Simulation summary

Crystal & System & Functional & Remark & Transition level above valence band of amorphous In2O3 (+4/0) [eV] & Transition level above valence band of amorphous In2O3 (+2/+1) [eV] \\
\hline
V_O–S complex near the a-HfO2/a-In2O3 interface & z = 2.4 Å into amorphous In2O3, with z = 0 at interface 1 & r²SCAN & one site in one model; one charge is only metastable; the glass itself may hold the carrier; includes a wider rearrangement of the stack; its depth differs with its charge; the same calculation in HSE06 missed its lab check & 1.30 & 1.78 \\